Computed values

| crystal | symmetry | method | remark | compression modulus [GPa] |
|---|---|---|---|---|
| orthorhombic MgZn3S3Te | Pmn21 | MACE-MPA-0 (machine-learned potential) | - | 57 |
| cubic RuRhInSn | F-43m | HISS | - | 197 |
| orthorhombic MgGe2O5 | Cmcm | PET-OMat-S+D3(BJ) (machine-learned potential) | - | 166 |
| LiMgGaO3 | Imm2 | DFT (PBEsol) | - | 148 |
| rhombohedral BaSrPtZn | R3m | DFT (PBEsol) | - | 23 |
| monoclinic SrSi4O9 | C2 | MACE-MPA-0 (machine-learned potential) | - | 146 |
| orthorhombic TiAgZnAl | Pmmm | hybrid DFT (HSE06) | doubtful: it relaxed to a cell whose proportions differ from the given one's by over 8% | 109 |
| B2 ScAg | - | DFT (PBEsol) | - | 92 |
| MgHg3SeTe3 | R3m | DFT (PBEsol) | - | 42 |
| monoclinic Be2Ge2P3Sb | C2 | PET-OMat-S (machine-learned potential) | - | 71 |
| hexagonal CsScS2 | P63/mmc | PET-MAD-S 1.6 (machine-learned potential) | - | 50 |
| rhombohedral Mg2Zn3Se5 | R3m | DFT (PBEsol) | - | 57 |
| cubic MgAuCuGa | F-43m | hybrid DFT (HSE06) | - | 96 |
| CdZn3Se3Te | R3m | DFT (PBEsol) | - | 57 |
| HgZn3S3Te | R3m | Stillinger-Weber (force field) | - | 96 |
| BaCaF4 | I41/amd | PET-MAD-S 1.6 (machine-learned potential) | - | 71 |